Simulation summary

crystal & space group & system & theory & remark & result \\
\hline
In$_{4}$GaAlAsP$_{5}$ & Cm, no. 8 & - & PBEsol & doubtful: it includes the strain energy of another functional's geometry & energy relative to the composition-weighted average of In$_{4}$GaAlAs$_{6}$ and In$_{4}$GaAlP$_{6}$ in their Cm forms 6.714 meV atom⁻¹ \\
Sb$_{4}$S$_{3}$Se$_{3}$ & Pm, no. 6 & ultrathin sheet, 2-layer & HSE06+D3(BJ) & - & conduction band minimum below the vacuum level 4.00 eV \\
SnSi$_{2}$CGe$_{2}$ (010) & Cm, no. 8 & 3.7 Å thin film & r2SCAN & doubtful: it includes the strain energy of another functional's geometry & specific surface energy 0.71 J m-2 \\
tetragonal BaO$_{2}$ (001) & - & 13.8 Å thin film & PBE & - & specific surface energy 0.22 J m-2 \\
3C-SiC & - & Sn$_{\mathrm{Si}}$, 1-in-27 replacement & PBE & doubtful: it includes the strain energy of another functional's geometry & energy of substitution 2.92 eV \\
zinc-blende HgSe (110) & - & 17.4 Å thin film & LDA & doubtful: it includes the strain energy of another functional's geometry & specific surface energy 0.33 J m-2 \\
SiSn (001) & Pmma, no. 51 & H-passivated thin film, t = 12.2 Å & HSE06 & - & calculated band-gap energy 0.99 eV \\
TiVSi4 & P2/c & - & LDA & - & a-axis lattice constant 5.790 Å; cell parameter along the b axis 4.629 Å; lattice constant c 5.771 Å; calculated density 4.538 g/cc; average nearest-neighbor distance ⟨d$_{NN}$⟩ 2.459 Å; β angle of the conventional unit cell 92.41 ° \\
AgP$_{2}$BiSe$_{6}$ & - & ultrathin sheet & LDA & doubtful & conduction band minimum below the vacuum level 4.64 eV \\
rock-salt ZnO & Fm-3m & neutral Zn vacancy, 32-atom cell & LDA & doubtful: the moment doesn't fit the electron count, so bands are partly filled on this k-mesh & net spin magnetic moment per cell 1.872 Bohr magnetons; highest spin moment of any atom 0.109 Bohr magnetons \\
MnCoP & Pnma & (010) surface, 3.4 Å film & PBEsol & - & average nearest-neighbor distance ⟨d$_{NN}$⟩ 2.248 Å; height difference between the highest and lowest nuclei in the film 1.998 Å; shortest nearest-neighbor distance 2.200 Å \\
PdSe (11$\bar{2}$0) & P6$_{3}$/mmc, no. 194 & 3.8 Å thin film & LDA & doubtful: it includes the strain energy of another functional's geometry & specific surface energy 0.76 J m-2 \\